Simulation summary

* NaSbTe2 (space group R-3m, no. 166), point defect Vac(Sb)^{×}, pure-element reservoirs, 28-atom supercell: PBEsol formation enthalpy 2.5 eV
* CuAgLi4Sb2 (space group R3m, no. 160): r2SCAN+D4 hole effective mass (harmonic mean over directions) 0.158 m_e
* 2H-NbLiS2, (10-10) surface, 8.7 Å thick: PBE (remark: doubtful: it includes the strain energy of another functional's geometry) E_surf 1.4 J m⁻²
* In4CdMgO8 (space group F-43m, no. 216), point defect Mg(In)^{×}, pure-element reservoirs, 28-atom supercell: LDA (remark: doubtful: it includes the strain energy of another functional's geometry) formation enthalpy 0.0 eV
* ZrRuO4 (space group Cmmm), neutral Zr vacancy, 24-atom cell: PBEsol (remark: doubtful) total spin moment per cell 0.344 Bohr magnetons, maximum local spin moment 1.178 Bohr magnetons
* CaMg7Si4 (space group P-43m), Al substituting for Mg (site 1 of 3), 1 in 14: PET-MAD-S 1.6 (machine-learned potential) substitutional energy 0.8 eV
* ordered Zr0.5Ti0.5Cu (space group P4/mmm, no. 123), (110) surface, 8.9 Å thick: EAM (force field) E_surf 1.9 J m⁻²
* HfO2 (space group Pca21), (100) surface, 5.3 Å film: LDA IP 7.5 eV